{"formula": "isolated Mo adatom on H-terminated Si(100)-(2×1) (one H per dimer atom)", "xc": "DFT-PBEsol", "remark": "the same calculation in r2SCAN+rVV10 missed its lab check on barriers; the adatom is metastable, as it's lower once it enters or rearranges the surface; it may sink or react before it hops; it lies within the top layers, so is no ordinary adatom; it has partly or wholly broken a bond of the surface; assumes that the spin changes freely along the path", "second-lowest directional hopping barrier for surface diffusion [eV]": 1.774}
{"formula": "single Co adatom on bare α-quartz SiO2(0001), closed by siloxane bridges", "xc": "rev-vdW-DF2", "remark": "the same calculation in r2SCAN+rVV10 missed its lab check on barriers; the search for paths was incomplete; a saddle lies slightly off the traced path", "second-lowest directional hopping barrier for surface diffusion [eV]": 0.082}
{"formula": "a single Ni adatom on bare GaN(10-10)", "xc": "rev-vdW-DF2", "remark": "the same calculation in r2SCAN+rVV10 missed its lab check on barriers; functionals disagree on its spin", "second-lowest directional hopping barrier for surface diffusion [eV]": 1.490}